[ωB97X-D3(BJ)] gaseous CH2I⁺, singlet, cation of: iodomethyl radical: harmonic frequency ω_1 (of 6 modes, lowest first) = 796 cm-1, harmonic frequency ω_2 (of 6 modes, lowest first) = 894 cm-1, harmonic frequency ω_3 (of 6 modes, lowest first) = 1045 cm-1, harmonic frequency ω_4 (of 6 modes, lowest first) = 1438 cm-1, harmonic frequency ω_5 (of 6 modes, lowest first) = 3144 cm-1, harmonic frequency ω_6 (of 6 modes, lowest first) = 3276 cm-1
[r2SCAN+rVV10] clean Ru(0001), band of the up-and-down vibration of H bonded to three Ru (one mode per cell) at the reacting site before the step Br* + H* → HBr (earlier: HBr dissociates at a bond to H), computational cell 1.0 nm² in area (remark: such values missed their lab check in r2SCAN+rVV10): harmonic wavenumber = 1138 cm-1, harmonic band position after H → D exchange = 805 cm-1
[RPBE] diamond-cubic Ge (Fd-3m, no. 227), nearest-neighbor Si_Ge–N_Ge pair, at the measured lattice, charge +1, C3v symmetry, local vibrational mode: the 2nd highest of 4, shared by the defect's N and Si, 2-fold degenerate: harmonic frequency calculated in the 64-atom host supercell with one k-point = 393 cm-1
[r2SCAN+rVV10] β-Si3N4(0001) with NH2 and NH coverages of 6.0 and 6.0 nm⁻², band of the antisymmetric C-H stretch of CH3 bonded to C (6 modes per cell) at the reacting site after the step N-H* + Hf(NEtMe)4 → N-Hf(NEtMe)3* + HNEtMe, computational cell 1.5 nm² in area (remark: such values missed their lab check in r2SCAN+rVV10; the product may have lower forms): harmonic band position averaged over modes with intensities as weights = 3086 cm-1, anharmonic frequency (Morse estimate) = 2956 cm-1, harmonic band position after H → D exchange = 2284 cm-1
[rev-vdW-DF2] Si(110) slab with H atoms on the remaining surface sites, band of the Si-H stretch of SiH bonded to three Si (3 modes per cell) at the reacting site before the step SiH2Cl* → SiH* + HCl(g) (at two bonded surface atoms (Si-SiH2Cl and Si-H)), computational cell 1.3 nm² in area: harmonic band position averaged over modes with intensities as weights = 2078 cm-1
[r2SCAN+rVV10] hydroxylated α-Al2O3(0001) surface with 15.3 bridging OH groups per nm², band of the skeletal bend at C bonded to three C (2 modes per cell) at the reacting site after the step O-H* + Hf(MeCp)2Me(OMe) → O-Hf(MeCp)2(OMe)* + CH4, computational cell 1.4 nm² in area (remark: such values missed their lab check in r2SCAN+rVV10; the product may have lower forms): harmonic band position averaged over modes with intensities as weights = 656 cm-1
[PBEsol] OH-terminated amorphous SiO2 (4.1 OH nm⁻²), band of the skeletal bend at N bonded to two C and Hf (mixed with the skeletal bend at Hf bonded to five C, two N and O; one mode per cell) at the reacting site before the step O-H* + O-Hf(C5H5)(NMe2)2* → (O)2Hf(C5H5)(NMe2)* + HNMe2 (earlier: HfCp(NMe2)3 binds at O-H and loses NMe2 as HNMe2), computational cell 1.5 nm² in area (remark: such values missed their lab check in r2SCAN+rVV10; one small patch, and a learned potential made the glass; less sure, as it couples to atoms that were held): harmonic wavenumber = 297 cm-1
[r2SCAN+rVV10] bare monoclinic HfO2(-111), band of the skeletal bend at N bonded to two C and two Hf (mixed with the antisymmetric Hf-N stretch of N bonded to two C and two Hf; skeletal bend at Hf bonded to N and six O; the lower in wavenumber of 2 such; one mode per cell) at the reacting site after the step SiMe3(NMe2) → SiMe3* + NMe2*, 1.3 nm² cell (remark: such values missed their lab check in r2SCAN+rVV10; the product may have lower forms; less sure, as it couples to atoms that were held): harmonic wavenumber = 382 cm-1, harmonic band position after H → D exchange = 347 cm-1